Calculated properties

DFT (PBE) predicts that RuPdGe [P4/nmm] has a lattice parameter a of 3.852 Å, a lattice parameter c of 6.327 Å, a mass per unit volume of 9.908 g/cm3, an average nearest-neighbor distance of 2.479 Å, a min. Ge–1NN distance of 2.461 Å and a maximum first-shell bond length around germanium of 2.796 Å.

PBE+U gives CoZn4O5 [P3m1] a magnetic moment of 0.30 μB per atom.

SevenNet-0+D3(BJ) (machine-learned potential) gives Ga2PAs [R3m] (constrained to the In2PAs lattice) a lowest zone-center optical phonon frequency (negative if imaginary) of 81.72 cm-1.

SevenNet-0 (machine-learned potential) gives orthorhombic LaScO3 [Pnma] an energy relative to the I4/mcm phase of -60.67 meV/atom.

DFT-LDA gives a free-standing 2D crystal of Sn2S3Se (remark: doubtful: the gap is so narrow that the bands may be inverted) a hole effective mass m_h* harmonically averaged over directions of 0.316 mₑ.

DFT (PBE) gives YSc2In2N5 [Immm] ((100)-plane biaxial strain: +2%, cell clamped out of plane) a hole effective mass m_h* harmonically averaged over directions of 0.449 mₑ.

DFT (PBEsol) predicts that Al4PAs3 [R3m] has a stiffness matrix element C13 of 40.08 GPa, a stiffness matrix element C33 of 146.9 GPa, a stiffness matrix element C44 of 36.01 GPa, a Poisson's ratio (Hill) of 0.271, a H_V (empirical estimate) of 6.176 GPa and a longitudinal wave velocity of the polycrystalline aggregate of 6.200 km s⁻¹.

DFT (r2SCAN) gives Ba2ZrPbO6 [P4/mmm] (remark: doubtful) a hole effective mass m_h* harmonically averaged over directions of 1.536 mₑ.

DFT (r2SCAN) predicts that Cd2ZnSeTe2 [Imm2] ((100) biaxial strain, ε = +3%) has a lattice parameter a of 4.304 Å, a b of 4.578 Å, a lattice parameter c of 19.39 Å, a mass per unit volume of 5.426 g/cm3, an average nearest-neighbor distance of 2.701 Å and a min. Se–1NN distance of 2.543 Å.

GFN1-xTB (tight binding) gives SnGe [P63mc] (P = 1 GPa) a volume per atom of 27.8 Å³/atom.

revPBE gives HfZrTaN3 [P-3m1] a D(E) averaged from about 0.4 eV below to about 0.4 eV above E_F of 0.372 states/eV per atom.

DFT (PBEsol) gives Tl2TeCl6 [Fm-3m] (uniaxial [001] strain of +2%, laterally clamped) a hole effective mass m_h* harmonically averaged over directions of 3.767 mₑ.